orthorhombic Hf2 Lu1 Mg1 N4 (Imma) was studied in DFT-r2SCAN, where its optical transmission window width above the lowest-energy plasmon equals 1.14 eV, its photon-energy span of the hyperbolic band equals 0.00 eV, its CIELAB chroma C*_ab equals 30, its CIELAB L* equals 30, its a* (CIE 1976 L*a*b*) equals 12 and its yellowness (b*) equals -27.

monoclinic tantalum trisulfide was studied in DFT-r2SCAN, where its optical transmission window width above the lowest-energy plasmon equals 0.17 eV, its photon-energy span of the hyperbolic band equals 0.40 eV, its CIELAB chroma C*_ab equals 6, its CIELAB L* equals 69, its a* (CIE 1976 L*a*b*) equals -5 and its yellowness (b*) equals 4.

Within DFT-r2SCAN, orthorhombic C15 Cl8 Mo4 N3 O4 (Amm2) is found to have an optical transmission window width above the lowest-energy plasmon of 0.54 eV, a photon-energy span of the hyperbolic band of 2.31 eV, a CIELAB chroma C*_ab of 20, a CIELAB L* of 64, an a* (CIE 1976 L*a*b*) of -4 and a yellowness (b*) of 19.

trigonal Cl1 Cu2 S1 (P-3m1) was studied in DFT-r2SCAN, where its optical transmission window width above the lowest-energy plasmon equals 0.15 eV, its photon-energy span of the hyperbolic band equals 0.20 eV, its CIELAB chroma C*_ab equals 11, its CIELAB L* equals 34, its a* (CIE 1976 L*a*b*) equals 10 and its yellowness (b*) equals 4.

Within r²SCAN+rVV10, tetragonal Ba1 Li1 Te2 (P4/nmm) is found to have an optical transmission window width above the lowest-energy plasmon of 0.94 eV, a photon-energy span of the hyperbolic band of 1.67 eV, a CIELAB chroma C*_ab of 32, a CIELAB L* of 47, an a* (CIE 1976 L*a*b*) of 32 and a yellowness (b*) of 3.

tetragonal Li1 S1 Sr1 (P4/nmm) was studied in DFT-r2SCAN, where its optical transmission window width above the lowest-energy plasmon equals 0.43 eV, its photon-energy span of the hyperbolic band equals 0.81 eV, its CIELAB chroma C*_ab equals 4, its CIELAB L* equals 46, its a* (CIE 1976 L*a*b*) equals -4 and its yellowness (b*) equals 1.

Within r²SCAN+rVV10, rhombohedral Bi1 Sc1 Se2 (R-3m) is found to have an optical transmission window width above the lowest-energy plasmon of 0.00 eV, a photon-energy span of the hyperbolic band of 0.97 eV, a CIELAB chroma C*_ab of 8, a CIELAB L* of 68, an a* (CIE 1976 L*a*b*) of 3 and a yellowness (b*) of -7.

Within DFT-r2SCAN, orthorhombic Cu1 O6 Re2 (Immm) is found to have an optical transmission window width above the lowest-energy plasmon of 0.00 eV, a photon-energy span of the hyperbolic band of 0.00 eV, a CIELAB chroma C*_ab of 22, a CIELAB L* of 74, an a* (CIE 1976 L*a*b*) of 5 and a yellowness (b*) of 21.

Within DFT-r2SCAN, MgSc3Ti9N14 (R3) is found to have an optical transmission window width above the lowest-energy plasmon of 0.00 eV, a photon-energy span of the hyperbolic band of 0.00 eV, a CIELAB chroma C*_ab of 7, a CIELAB L* of 58, an a* (CIE 1976 L*a*b*) of -6 and a yellowness (b*) of -2.

Within DFT-r2SCAN, rhombohedral Ba2 O6 Pb1 Sb1 (R-3) is found to have an optical transmission window width above the lowest-energy plasmon of 1.46 eV, a photon-energy span of the hyperbolic band of 0.00 eV, a CIELAB chroma C*_ab of 13, a CIELAB L* of 42, an a* (CIE 1976 L*a*b*) of 3 and a yellowness (b*) of -12.

tetragonal Nd6 O26 Sr21 (I4/mmm) was studied in DFT-r2SCAN, where its optical transmission window width above the lowest-energy plasmon equals 2.95 eV, its photon-energy span of the hyperbolic band equals 0.00 eV, its CIELAB chroma C*_ab equals 29, its CIELAB L* equals 35, its a* (CIE 1976 L*a*b*) equals 13 and its yellowness (b*) equals 26.

Within DFT-r2SCAN, monoclinic Mg4 N9 Ta3 Ti2 (C2/m) is found to have an optical transmission window width above the lowest-energy plasmon of 0.00 eV, a photon-energy span of the hyperbolic band of 0.13 eV, a CIELAB chroma C*_ab of 31, a CIELAB L* of 47, an a* (CIE 1976 L*a*b*) of 28 and a yellowness (b*) of -13.

Within DFT-r2SCAN, tetragonal F1 Mo1 O2 (P4/mmm) is found to have an optical transmission window width above the lowest-energy plasmon of 0.71 eV, a photon-energy span of the hyperbolic band of 0.91 eV, a CIELAB chroma C*_ab of 74, a CIELAB L* of 63, an a* (CIE 1976 L*a*b*) of 48 and a yellowness (b*) of 56.

Within DFT-r2SCAN, orthorhombic Se2 Sn2 Ta1 (Fmm2) is found to have an optical transmission window width above the lowest-energy plasmon of 0.00 eV, a photon-energy span of the hyperbolic band of 0.00 eV, a CIELAB chroma C*_ab of 7, a CIELAB L* of 78, an a* (CIE 1976 L*a*b*) of 7 and a yellowness (b*) of 1.

Within DFT-r2SCAN, cubic Bi1 Ca4 Sb3 (Pm-3m) is found to have an optical transmission window width above the lowest-energy plasmon of 0.00 eV, a photon-energy span of the hyperbolic band of 0.00 eV, a CIELAB chroma C*_ab of 40, a CIELAB L* of 58, an a* (CIE 1976 L*a*b*) of 37 and a yellowness (b*) of 15.

Ba2Y3Te4F2 (P-3m1) was studied in r²SCAN+rVV10, where its optical transmission window width above the lowest-energy plasmon equals 0.00 eV, its photon-energy span of the hyperbolic band equals 0.18 eV, its CIELAB chroma C*_ab equals 16, its CIELAB L* equals 34, its a* (CIE 1976 L*a*b*) equals 8 and its yellowness (b*) equals -14.